Relaxed structures from a DFT study of these cases:
- an O vacancy with added 2 H near the interface of Al2O3 on Ge(001)
- an O vacancy near the interface of Al2O3 on Ge(001)

They can include metastable forms and reference structures, such as a clean host or a free molecule. Learned potentials proposed many of the starting structures, and made any amorphous part.

A periodic cell (Al52Ge96H6O89, charge +2), relaxed in HSE06:
243
Lattice="11.3521 0 0 0 11.3521 0 0.9681 0.4424 29.8057" pbc="T T T"
O 8.535 8.677 0.079
Ge 4.994 10.526 0.444
Ge 2.043 1.938 0.523
Ge 4.368 4.202 0.495
Ge 7.426 1.403 0.643
Ge 10.592 4.853 0.754
Ge 1.067 6.524 0.816
Ge 7.456 7.404 0.842
Ge 9.87 9.672 0.862
Ge 3.336 0.291 1.895
Ge 5.957 2.906 1.917
Ge 0.305 3.016 1.94
Ge 3.071 5.725 1.96
Ge 5.84 8.774 1.993
Ge 8.768 0.06 2.137
Ge 8.844 5.824 2.119
Ge 0.234 8.452 2.073
Ge 1.753 10.091 3.216
Ge 4.472 7.228 3.337
Ge 10.281 1.522 3.376
Ge 7.334 4.372 3.371
Ge 4.629 1.568 3.501
Ge 1.769 4.291 3.473
Ge 7.351 10 3.524
Ge 10.189 7.21 3.626
Ge 0.361 0.101 4.766
Ge 8.805 2.94 4.775
Ge 5.937 5.825 4.779
Ge 3.086 8.657 4.758
Ge 5.991 0.111 4.902
Ge 3.172 2.926 4.908
Ge 0.322 5.728 4.87
Ge 8.778 8.642 4.963
Ge 10.228 4.326 6.24
Ge 1.711 7.216 6.24
Ge 4.532 10.023 6.224
Ge 1.741 1.484 6.264
Ge 7.428 1.537 6.275
Ge 4.575 4.401 6.264
Ge 7.353 7.185 6.284
Ge 10.265 10.08 6.257
Ge 0.302 2.915 7.648
Ge 8.818 5.76 7.642
Ge 8.852 0.128 7.694
Ge 5.999 2.967 7.675
Ge 3.143 5.805 7.67
Ge 0.29 8.616 7.668
Ge 5.94 8.627 7.665
Ge 3.162 11.43 7.668
Ge 4.574 1.515 9.084
Ge 10.263 1.544 9.112
Ge 1.73 4.334 9.071
Ge 7.434 4.371 9.088
Ge 4.553 7.215 9.094
Ge 10.225 7.166 9.088
Ge 1.736 10.025 9.058
Ge 7.388 10.039 9.076
Ge 3.133 2.902 10.516
Ge 8.854 2.977 10.516
Ge 11.665 5.733 10.505
Ge 6.003 5.796 10.463
Ge 3.119 8.617 10.488
Ge 8.776 8.578 10.485
Ge 0.368 11.472 10.461
Ge 6.018 11.493 10.524
Ge 4.612 4.349 11.842
Ge 10.265 10.04 11.76
Ge 7.453 1.595 11.948
Ge 1.729 7.17 11.901
Ge 4.532 10.055 11.867
Ge 1.725 1.485 12.001
Ge 10.287 4.321 12
Ge 7.368 7.16 11.968
Ge 11.588 8.61 13.2
Ge 8.964 11.479 13.201
Ge 3.21 5.733 13.257
Ge 5.889 8.635 13.29
Ge 6.01 3.042 13.365
Ge 8.826 5.729 13.387
Ge 3.154 11.39 13.396
Ge 11.629 2.825 13.497
Ge 7.386 10.175 14.44
Ge 4.654 1.5 14.723
Ge 1.821 4.341 14.726
Ge 10.159 7.322 14.701
Ge 1.62 9.912 14.69
Ge 4.54 7.141 14.762
Ge 10.259 1.293 14.975
Ge 7.514 4.306 14.959
Ge 6.518 0.536 15.905
Ge 11.723 5.906 15.871
Ge 8.591 8.798 15.98
Ge 3.54 3.166 16.108
Ge 6.377 6.21 16.121
Ge 2.764 8.266 16.059
Ge 8.356 2.243 16.221
H 1.631 1.162 16.33
Ge 0.598 11.374 16.334
O 7.331 7.684 16.687
O 4.779 4.096 16.935
O 1.451 7.084 16.855
H 11.028 5.193 17.047
H 6.157 11.119 17.143
O 9.055 9.785 17.329
O 3.45 9.123 17.375
O 2.758 2.487 17.748
O 6.042 6.177 17.909
O 11.856 10.768 17.957
O 8.63 2.398 18.059
H 3.432 1.971 18.224
Al 5.287 4.706 18.483
O 6.153 9.577 18.467
Al 1.06 6.781 18.623
Al 6.614 7.801 18.619
O 1.845 5.156 18.82
Al 4.427 9.206 18.752
O 5.864 1.201 18.853
Al 1.656 3.352 18.858
O 11.282 3.287 18.991
Al 8.753 9.617 19.035
Al 7.1 2.328 19.064
O 10.758 6.3 19.328
O 8.205 7.918 19.377
O 1.469 8.268 19.354
Al 11.933 9.775 19.39
O 6.523 3.915 19.496
Al 9.84 2.297 19.612
O 4.98 7.784 19.622
O 10.293 9.225 19.827
Al 6.043 11.07 19.758
O 4.311 4.775 19.867
O 4.23 10.545 19.854
O 7.857 10.776 19.978
Al 11.043 4.733 20.169
Al 9.841 7.549 20.349
O 10.416 0.869 20.424
O 8.095 1.974 20.441
O 2.413 3.127 20.402
Al 2.701 5.007 20.482
O 1.371 10.739 20.734
O 9.735 3.79 20.821
Al 5.647 4.359 21.123
Al 3.078 10.539 21.168
O 1.004 5.142 21.268
O 3.027 6.585 21.251
Al 4.588 7.53 21.348
Al 8.075 0.327 21.525
Al 11.569 0.487 21.646
O 5.716 6.078 21.575
O 6.225 11.67 21.631
O 11.15 7.492 21.739
Al 8.471 3.073 21.791
O 8.805 6.946 21.751
Al 1.404 6.78 21.949
Al 2.705 2.374 21.979
O 3.524 9.032 22.02
O 3.444 0.69 22.065
O 4.595 3.271 22.067
O 6.231 8.395 22.134
Al 7.115 6.875 22.235
O 7.237 4.199 22.28
O 0.961 1.897 22.39
O 8.761 1.567 22.672
O 8.32 10.283 22.742
Al 5.021 0.628 22.91
Al 10.025 7.108 23.059
O 11.226 10.889 23.137
Al 6.745 9.601 23.296
O 2.608 3.252 23.556
O 1.645 6.807 23.618
O 5.189 10.389 23.724
Al 4.341 3.415 23.833
Al 3.851 9.103 23.773
O 7.436 6.404 23.913
Al 9.726 10.232 23.936
Al 0.894 2.687 24.093
Al 7.091 4.58 24.081
O 10.37 5.778 24.2
O 9.935 8.453 24.177
O 4.907 1.773 24.26
Al 8.864 1.805 24.424
O 10.276 2.902 24.382
O 4.447 7.614 24.363
O 7.37 2.798 24.499
O 5.298 4.78 24.505
O 2.601 10.049 24.634
Al 1.027 10.915 24.554
Al 12.109 5.934 24.727
O 7.08 8.972 24.948
O 9.026 11.484 24.998
O 1.294 1.227 25.076
O 0.847 4.245 25.175
Al 9.933 4.397 25.37
Al 4.855 6.342 25.443
Al 7.658 7.32 25.431
O 11.232 10.034 25.577
O 8.146 4.724 25.653
Al 10.701 8.253 25.945
Al 5.203 1.395 26.02
O 11.98 6.967 26.148
O 6.595 11.641 26.179
Al 7.313 3.228 26.278
O 3.716 0.579 26.445
O 9.058 7.573 26.438
Al 6.421 9.893 26.373
Al 3.209 10.149 26.384
O 6.314 6.792 26.481
O 8.589 2.094 26.648
O 2.729 3.108 26.692
O 3.708 5.872 26.701
Al 8.401 11.592 26.72
Al 2.121 1.44 26.793
O 5.707 2.892 26.775
Al 0.88 3.833 26.962
O 10.423 4.038 27.022
O 2.715 8.505 26.965
O 4.837 9.578 26.951
O 1.683 10.971 27.23
Al 2.094 6.841 27.277
O 7.925 9.9 27.365
Al 11.257 10.556 27.438
O 11.908 2.159 27.484
O 10.699 8.896 27.648
O 9.962 11.718 27.583
Al 10.119 2.251 27.712
Al 3.382 4.378 27.654
O 1.713 5.1 27.876
Al 8.991 8.602 27.984
Al 6.372 6.774 28.299
Al 3.846 8.59 28.437
O 6.2 5.148 28.885
O 7.982 7.405 28.92
H 5.52 10.455 28.908
O 2.573 1.347 28.988
O 2.531 7.305 28.975
O 5.229 7.772 29.04
Al 2.114 11.023 29.003
H 10.96 4.995 29.199
O 9.436 2.603 29.3
O 11.754 10.759 29.296
O 3.914 3.764 29.376
O 3.276 9.904 29.451
O 7.266 0.71 29.671

A periodic cell (Al52Ge96H6O89, charge +1, net moment 1 μB), relaxed in HSE06:
243
Lattice="11.3521 0 0 0 11.3521 0 0.9681 0.4424 29.8057" pbc="T T T"
O 8.525 8.732 0.073
Ge 5.016 10.547 0.437
Ge 2.058 1.947 0.505
Ge 4.389 4.222 0.467
Ge 7.466 1.405 0.69
Ge 10.593 4.862 0.736
Ge 1.068 6.531 0.81
Ge 7.464 7.437 0.823
Ge 9.874 9.698 0.863
Ge 3.344 0.301 1.882
Ge 5.967 2.924 1.905
Ge 0.302 3.018 1.914
Ge 3.077 5.728 1.942
Ge 5.839 8.783 1.988
Ge 8.844 5.841 2.096
Ge 0.234 8.461 2.065
Ge 8.772 0.05 2.183
Ge 1.754 10.102 3.206
Ge 4.469 7.233 3.325
Ge 10.289 1.533 3.375
Ge 7.336 4.39 3.358
Ge 4.633 1.582 3.486
Ge 1.765 4.293 3.451
Ge 7.343 9.987 3.539
Ge 10.186 7.216 3.614
Ge 3.081 8.662 4.747
Ge 0.363 0.108 4.762
Ge 8.803 2.952 4.763
Ge 5.932 5.831 4.771
Ge 5.984 0.117 4.895
Ge 3.165 2.931 4.891
Ge 0.318 5.728 4.853
Ge 8.773 8.632 4.967
Ge 10.223 4.332 6.23
Ge 1.702 7.219 6.226
Ge 4.521 10.031 6.216
Ge 10.258 10.084 6.245
Ge 1.739 1.493 6.257
Ge 7.423 1.545 6.262
Ge 4.563 4.405 6.251
Ge 7.343 7.181 6.285
Ge 0.292 2.917 7.639
Ge 8.806 5.754 7.636
Ge 8.841 0.13 7.682
Ge 5.981 2.965 7.659
Ge 3.13 5.809 7.659
Ge 0.277 8.616 7.656
Ge 5.928 8.632 7.656
Ge 3.149 11.434 7.661
Ge 1.715 10.034 9.044
Ge 4.566 1.509 9.079
Ge 10.251 1.543 9.101
Ge 1.716 4.338 9.062
Ge 7.41 4.367 9.072
Ge 4.534 7.225 9.083
Ge 10.209 7.166 9.076
Ge 7.374 10.042 9.068
Ge 5.984 5.801 10.442
Ge 3.118 2.897 10.5
Ge 8.82 2.962 10.491
Ge 11.644 5.735 10.494
Ge 3.097 8.632 10.473
Ge 8.761 8.578 10.474
Ge 0.346 11.468 10.46
Ge 6.001 11.481 10.528
Ge 4.59 4.358 11.814
Ge 10.237 10.037 11.765
Ge 7.437 1.582 11.947
Ge 1.7 7.195 11.878
Ge 4.503 10.052 11.881
Ge 1.714 1.479 11.989
Ge 10.245 4.311 11.962
Ge 7.343 7.167 11.951
Ge 3.156 5.732 13.202
Ge 11.566 8.618 13.214
Ge 8.931 11.454 13.222
Ge 5.978 3.034 13.329
Ge 5.852 8.61 13.301
Ge 11.587 2.819 13.441
Ge 8.796 5.726 13.354
Ge 3.149 11.413 13.42
Ge 7.329 10.157 14.473
Ge 1.783 4.326 14.637
Ge 10.129 7.297 14.692
Ge 1.611 9.913 14.713
Ge 4.601 1.596 14.751
Ge 4.501 7.073 14.756
Ge 7.505 4.276 14.908
Ge 10.286 1.269 14.953
Ge 11.71 5.873 15.831
Ge 6.504 0.607 15.855
Ge 2.751 8.229 16.049
Ge 8.54 8.741 15.97
Ge 8.385 2.256 16.145
Ge 3.496 3.305 16.121
Ge 6.36 6.135 16.113
Ge 0.604 11.364 16.38
H 1.636 1.129 16.516
O 7.258 7.634 16.691
O 1.443 7.041 16.836
H 11.024 5.149 17.008
H 6.195 11.333 17.197
O 3.49 9.094 17.343
O 9.041 9.683 17.331
O 2.704 2.611 17.529
O 6.03 3.211 17.643
O 6.049 6.035 17.911
O 8.702 2.365 17.96
O 11.733 10.721 17.987
O 6.186 9.497 18.54
Al 1.082 6.718 18.616
Al 6.602 7.697 18.617
Al 5.655 4.519 18.686
Al 4.437 9.148 18.74
H 5.028 1.19 18.755
Al 1.745 3.26 18.775
O 1.873 5.109 18.814
Al 7.058 2.397 18.855
O 11.363 3.115 19.05
Al 8.757 9.473 19.026
O 5.876 1.06 19.186
O 10.795 6.209 19.334
O 1.495 8.228 19.308
O 8.208 7.776 19.354
Al 11.919 9.697 19.383
Al 9.825 2.222 19.566
O 4.954 7.704 19.603
O 10.298 9.103 19.833
O 4.454 4.726 19.883
O 4.256 10.456 19.889
O 6.796 3.894 19.99
O 7.916 10.633 20.014
Al 6.125 10.804 19.989
Al 11.081 4.607 20.14
O 8.088 1.828 20.206
O 2.508 3.074 20.349
Al 2.777 4.932 20.408
Al 9.85 7.428 20.365
O 10.254 0.759 20.601
O 9.638 3.764 20.661
O 1.362 10.713 20.714
O 3.004 6.524 21.202
Al 3.071 10.515 21.174
Al 5.631 4.431 21.323
O 1.033 4.994 21.262
Al 4.527 7.525 21.337
Al 8.458 0.354 21.369
Al 8.156 3.183 21.43
Al 11.604 0.447 21.673
O 5.659 6.155 21.711
O 8.775 6.953 21.787
O 11.155 7.352 21.754
O 6.264 11.387 21.797
Al 2.71 2.394 21.973
Al 1.397 6.607 21.962
O 3.519 9.01 22.037
O 3.45 0.683 22.053
O 4.544 3.3 22.136
O 6.274 8.51 22.067
Al 7.086 6.97 22.31
O 0.96 1.895 22.358
O 7.185 4.252 22.424
O 8.578 1.77 22.499
O 8.501 10.373 22.693
Al 4.987 0.602 22.965
Al 10.006 7.085 23.084
Al 6.782 9.851 23.102
O 11.278 10.889 23.166
O 2.567 3.239 23.577
O 1.69 6.679 23.621
Al 3.878 9.101 23.792
O 5.154 10.398 23.815
Al 4.292 3.432 23.901
O 7.427 6.447 23.968
Al 9.766 10.264 23.996
Al 0.865 2.681 24.095
Al 8.813 1.866 24.21
Al 7.102 4.595 24.179
O 10.354 5.774 24.246
O 9.975 8.456 24.176
O 4.878 1.788 24.276
O 10.263 2.882 24.394
O 4.459 7.604 24.351
O 7.358 2.782 24.619
O 5.287 4.787 24.554
O 2.598 10.032 24.648
Al 1.046 10.916 24.585
Al 12.092 5.914 24.755
O 7.135 9.111 24.827
O 9.019 11.617 24.96
O 1.293 1.23 25.085
O 12.167 4.227 25.202
Al 9.921 4.369 25.404
Al 4.878 6.363 25.45
Al 7.641 7.473 25.393
O 11.189 10.064 25.572
O 8.147 4.714 25.721
Al 10.7 8.256 25.949
Al 5.181 1.442 26.036
O 11.997 6.984 26.154
O 6.586 11.721 26.163
Al 6.43 9.972 26.272
Al 7.291 3.231 26.376
O 9.039 7.639 26.424
Al 3.24 10.154 26.382
O 3.713 0.587 26.454
O 6.325 6.891 26.468
O 2.739 3.107 26.659
O 3.744 5.884 26.716
Al 8.395 11.691 26.713
Al 2.119 1.445 26.794
O 5.629 2.96 26.8
O 4.878 9.6 26.923
O 8.477 2.141 26.985
Al 0.889 3.829 26.982
O 2.758 8.503 26.958
O 10.428 4.026 27.06
O 1.683 10.962 27.219
Al 2.125 6.838 27.276
O 7.925 9.965 27.308
Al 11.256 10.572 27.438
O 11.929 2.164 27.52
Al 3.436 4.356 27.617
O 9.983 11.744 27.552
O 10.704 8.912 27.652
Al 10.127 2.262 27.791
O 1.754 5.093 27.867
Al 8.976 8.671 27.958
Al 6.385 6.82 28.279
Al 3.862 8.6 28.436
O 6.227 5.184 28.864
O 7.985 7.462 28.901
H 5.555 10.481 28.894
O 2.603 1.35 28.971
O 2.526 7.329 28.973
Al 2.122 11.032 28.991
O 5.232 7.782 29.058
H 10.973 5.03 29.171
O 11.76 10.787 29.298
O 3.943 3.765 29.36
O 3.292 9.921 29.437
O 9.617 2.568 29.461
O 7.303 0.728 29.694

A periodic cell (Al52Ge96H6O89, charge +1, net moment 1 μB), relaxed in HSE06:
243
Lattice="11.3521 0 0 0 11.3521 0 0.9681 0.4424 29.8057" pbc="T T T"
O 8.525 8.734 0.07
Ge 5.013 10.557 0.438
Ge 2.051 1.948 0.506
Ge 4.386 4.225 0.472
Ge 7.462 1.413 0.69
Ge 10.588 4.872 0.741
Ge 1.065 6.539 0.814
Ge 7.461 7.444 0.827
Ge 9.871 9.703 0.865
Ge 3.341 0.31 1.886
Ge 5.965 2.933 1.909
Ge 0.297 3.026 1.914
Ge 3.074 5.737 1.945
Ge 5.836 8.794 1.988
Ge 8.841 5.852 2.102
Ge 0.231 8.47 2.069
Ge 8.769 0.059 2.183
Ge 1.748 10.116 3.21
Ge 4.464 7.247 3.327
Ge 10.282 1.547 3.378
Ge 7.33 4.404 3.363
Ge 4.627 1.596 3.49
Ge 1.758 4.304 3.452
Ge 7.337 10.001 3.541
Ge 10.181 7.23 3.619
Ge 3.077 8.677 4.75
Ge 0.357 0.125 4.765
Ge 8.797 2.968 4.767
Ge 5.926 5.848 4.774
Ge 5.978 0.132 4.897
Ge 3.159 2.948 4.895
Ge 0.313 5.743 4.856
Ge 8.769 8.649 4.97
Ge 10.216 4.351 6.235
Ge 1.695 7.237 6.228
Ge 4.515 10.049 6.221
Ge 10.25 10.105 6.25
Ge 1.732 1.511 6.26
Ge 7.414 1.563 6.265
Ge 4.554 4.426 6.254
Ge 7.337 7.2 6.288
Ge 0.285 2.937 7.643
Ge 8.799 5.776 7.642
Ge 8.832 0.152 7.687
Ge 5.971 2.986 7.66
Ge 3.125 5.834 7.663
Ge 0.273 8.639 7.656
Ge 5.926 8.654 7.661
Ge 3.143 11.453 7.666
Ge 4.559 1.531 9.084
Ge 10.239 1.568 9.105
Ge 1.711 4.36 9.062
Ge 7.396 4.39 9.073
Ge 10.202 7.196 9.078
Ge 4.528 7.255 9.088
Ge 1.706 10.055 9.05
Ge 7.368 10.067 9.078
Ge 5.974 5.829 10.444
Ge 3.113 2.921 10.503
Ge 8.803 2.988 10.494
Ge 11.638 5.761 10.487
Ge 8.761 8.61 10.485
Ge 3.097 8.665 10.485
Ge 5.989 11.504 10.54
Ge 11.687 11.492 10.46
Ge 4.585 4.386 11.817
Ge 10.236 10.068 11.785
Ge 10.226 4.346 11.947
Ge 1.7 7.214 11.874
Ge 4.487 10.089 11.911
Ge 1.699 1.502 11.987
Ge 7.428 1.603 11.96
Ge 7.334 7.199 11.951
Ge 3.134 5.737 13.208
Ge 11.597 8.658 13.212
Ge 5.969 3.066 13.338
Ge 8.796 5.763 13.346
Ge 5.849 8.64 13.309
Ge 8.934 11.491 13.251
Ge 11.583 2.871 13.412
Ge 3.151 11.488 13.453
Ge 7.302 10.21 14.491
Ge 1.79 4.288 14.646
Ge 4.495 7.098 14.747
Ge 10.141 7.336 14.672
Ge 4.525 1.72 14.798
Ge 1.599 9.976 14.755
Ge 7.514 4.311 14.903
Ge 10.298 1.338 14.976
Ge 6.453 0.681 15.847
Ge 11.716 5.882 15.791
Ge 2.752 8.256 16.042
Ge 8.526 8.755 15.952
Ge 6.354 6.155 16.099
Ge 8.369 2.291 16.158
Ge 3.607 3.565 16.195
Ge 11.2 10.719 16.361
O 7.262 7.653 16.706
O 1.454 7.04 16.819
H 11.01 5.195 16.986
H 2.066 1.573 17.099
H 6.183 11.388 17.192
O 2.387 2.415 17.43
O 3.503 9.096 17.352
O 9.096 9.666 17.353
O 6.086 3.144 17.64
O 6.088 6.007 17.905
O 8.712 2.329 17.987
O 11.815 10.781 18.012
Al 5.65 4.476 18.631
Al 1.074 6.678 18.579
Al 6.617 7.665 18.613
O 6.225 9.482 18.556
H 5.065 1.13 18.745
Al 4.471 9.14 18.729
Al 1.657 3.229 18.798
O 1.873 5.046 18.76
Al 7.072 2.365 18.88
O 11.306 3.108 19.078
Al 8.743 9.45 19.051
O 5.888 1.034 19.225
O 10.791 6.181 19.331
O 1.467 8.19 19.29
O 8.221 7.752 19.358
Al 11.93 9.677 19.398
Al 9.797 2.2 19.591
O 4.967 7.686 19.586
O 4.457 4.699 19.842
O 10.302 9.092 19.834
O 4.272 10.431 19.894
O 6.787 3.869 19.983
O 7.929 10.614 20.044
Al 6.14 10.778 20.018
O 8.081 1.802 20.242
Al 11.036 4.597 20.167
O 2.52 3.023 20.301
Al 2.787 4.903 20.363
Al 9.858 7.409 20.363
O 10.254 0.74 20.616
O 9.613 3.75 20.702
O 1.372 10.692 20.718
O 1.048 4.956 21.225
O 3.004 6.498 21.159
Al 3.084 10.495 21.177
Al 5.625 4.419 21.294
Al 4.525 7.505 21.316
Al 8.465 0.332 21.399
Al 8.137 3.157 21.46
Al 11.61 0.431 21.678
O 5.659 6.143 21.691
O 11.161 7.313 21.747
O 8.778 6.94 21.787
O 6.271 11.364 21.818
Al 1.406 6.569 21.942
O 3.458 0.667 22.049
Al 2.717 2.382 21.961
O 3.521 8.983 22.034
O 4.516 3.311 22.115
O 6.28 8.498 22.063
O 0.967 1.886 22.344
Al 7.084 6.955 22.305
O 7.158 4.232 22.429
O 8.577 1.748 22.525
O 8.508 10.351 22.71
Al 4.987 0.578 22.977
Al 10.009 7.069 23.083
Al 6.785 9.83 23.113
O 11.285 10.876 23.17
O 2.564 3.223 23.57
O 1.707 6.632 23.599
Al 3.876 9.078 23.794
O 5.15 10.375 23.821
Al 4.287 3.427 23.888
O 7.424 6.433 23.964
Al 9.776 10.249 24.01
Al 0.868 2.669 24.095
Al 8.816 1.853 24.233
Al 7.094 4.583 24.183
O 10.36 5.759 24.242
O 9.99 8.439 24.174
O 4.883 1.784 24.266
O 10.268 2.87 24.397
O 4.458 7.583 24.352
O 7.36 2.775 24.625
O 5.282 4.774 24.555
O 2.598 10.016 24.645
Al 1.051 10.904 24.591
Al 12.101 5.899 24.748
O 7.136 9.094 24.832
O 9.026 11.601 24.971
O 1.297 1.22 25.083
O 0.82 4.214 25.201
Al 9.923 4.36 25.404
Al 7.641 7.454 25.396
Al 4.877 6.349 25.456
O 11.187 10.054 25.572
O 8.148 4.709 25.721
Al 10.704 8.242 25.95
Al 5.186 1.436 26.032
O 12.007 6.977 26.14
O 6.589 11.71 26.159
Al 6.432 9.961 26.276
O 3.716 0.58 26.445
Al 7.295 3.226 26.383
O 9.042 7.629 26.422
Al 3.244 10.146 26.382
O 6.326 6.876 26.47
O 2.741 3.101 26.663
O 3.742 5.876 26.721
Al 8.397 11.679 26.72
Al 2.123 1.438 26.796
O 5.635 2.949 26.802
O 4.879 9.592 26.921
O 8.485 2.131 26.975
Al 0.889 3.821 26.982
O 2.759 8.496 26.956
O 10.43 4.02 27.059
O 1.686 10.955 27.217
Al 2.126 6.832 27.277
O 7.927 9.955 27.31
Al 11.258 10.563 27.444
O 11.929 2.155 27.516
Al 3.431 4.352 27.625
O 9.984 11.733 27.559
O 10.709 8.899 27.652
Al 10.129 2.254 27.793
O 1.749 5.088 27.866
Al 8.981 8.662 27.962
Al 6.387 6.814 28.283
Al 3.862 8.593 28.438
O 6.226 5.178 28.866
O 7.987 7.458 28.903
H 5.548 10.493 28.895
O 2.605 1.346 28.969
O 2.525 7.325 28.973
Al 2.124 11.028 28.992
O 5.233 7.777 29.056
H 10.969 5.044 29.175
O 11.763 10.781 29.297
O 3.94 3.765 29.363
O 3.294 9.917 29.433
O 9.612 2.571 29.455
O 7.3 0.737 29.69
